DFT results

MgB<sub>2</sub>ON<sub>2</sub> (space group #36) | DFT-r2SCAN | crystallographic density D<sub>x</sub>: 3.14 g/cm^3 | energy above the lowest-energy combination of other phases: 302 meV per atom | cohesive energy (E<sub>coh</sub>): 6.03 eV per atom
SnBrCl (space group #62) | DFT-PBE | crystallographic density D<sub>x</sub>: 3.51 g/cm^3 | energy above the lowest-energy combination of other phases: 2 meV per atom | cohesive energy (E<sub>coh</sub>): 2.91 eV per atom